DFT results

| crystal | space group | method | result |
|---|---|---|---|
| Pt2Li3Si | I4_1/amd | r²SCAN | L* value 80; CIELAB a* (+ red, − green) 3; colour coordinate b* 10; CIELAB chroma 11 |
| Nd2Br5 | P2_1/m | r2SCAN+rVV10 | electron density-of-states effective mass 2.2 mₑ; N_C (300 K) 8.2e+19 cm⁻³; energy difference from the first conduction band to the next with the same spin 0.00 eV; effective mass of holes 9.1 mₑ; m_h* (DOS) 8.7 mₑ; N_v at 300 K 6.5e+20 cm⁻³ |
| Pt3La2GeSi4 | P-4m2 | r²SCAN | ⟨q_Bader⟩(La) 1.60 e; ⟨q_Bader⟩(Pt) -1.72 e; ⟨q_Bader⟩(Ge) -0.32 e; ⟨q_Bader⟩(Si) 0.57 e |
| K3AgPu2S6 | C2/m | r2SCAN+rVV10 | cell volume per atom 25.3 A^3/atom |